Computed values

## single Ru adatom on Cu(100) with Mn in a quarter of its top layer
GGA-PBEsol results
remark: functionals disagree on its spin; the added element's arrangement is assumed
exchange-reaction energy with a surface atom: -0.923 eV

## isolated W adatom on a monolayer of Pt grown pseudomorphically on W(110)
r²SCAN+rVV10 results
remark: the added element's arrangement is assumed
exchange-reaction energy with a surface atom: -1.774 eV

## single Mo adatom on Ru(0001) with Ge in a quarter of its top layer
GGA-PBEsol results
remark: the added element's arrangement is assumed
exchange-reaction energy with a surface atom: -1.927 eV